DFT results

- Mg<sub>2</sub>Bi<sub>3</sub>SbO<sub>12</sub> (space group Cmm2, no. 35): PBEsol polycrystalline transverse sound velocity 3.062 km/s, Debye temperature Θ<sub>D</sub> from the average sound velocity 438.9 K
- (010) niobia surface (space group Pmmn, no. 59), t<sub>film</sub> = 19.3 Å: SevenNet-0+D3(BJ) (machine-learned potential) E<sub>surf</sub> 0.83 J m-2
- Hf2Sn2S7Te (space group Cm): r2SCAN lattice parameter a 12.87 Å, unit cell dimension b 7.480 Å, unit cell dimension c 7.397 Å
- Ba<sub>2</sub>ZnN<sub>2</sub> (space group Immm, no. 71), C substitutional on N, biaxial ε<sub>∥</sub> = -1% on (100), 10% C: PBE+D3(BJ) M<sub>tot</sub> per cell 1 μ_B, maximum local spin moment 0.270 μ_B
- WGeSi (space group Cmcm), (001) surface, 9.2 Å film: PW91 density of states within about 0.2 eV of the Fermi energy 0.577 states/eV per atom
- Nb2WMoSe8 (space group Pmm2), neutral Se vacancy (next to 2 Mo and 1 Nb), 24-atom cell, from the pure elements: PET-OMat-S (machine-learned potential) (remark: doubtful: it includes the strain energy of another functional's geometry) formation energy 3.12 eV
- Mo3SSe4Te (space group Cm): PET-OMat-S+D3(BJ) (machine-learned potential) bulk elastic modulus 53 GPa
- (100) In<sub>2</sub>GaAs<sub>3</sub> surface (space group Imm2, no. 44), t<sub>film</sub> = 8.4 Å: AM05 valence band maximum below the vacuum level 4.81 eV